Simulation summary

When a Mg-on-Ga substitution adjacent to a Mg-on-Ga substitution in gallium(III) nitride (charge -1, spin 1/2, about Cs symmetry, nucleus: Ga with 4 N at 1.91 to 1.96 Å, 3.7 Å from the atom with the most spin, mean of 2 alike) is calculated with r²SCAN on HSE06 geometries (remark: the isotropic part lacks core polarization; in a test radical the isotropic part was over 25% off the all-electron value), the isotropic ⁶⁹Ga hyperfine coupling a is -13.1 MHz and the axial ⁶⁹Ga hyperfine coupling b (A∥ = a + 2b) is 0.27 MHz.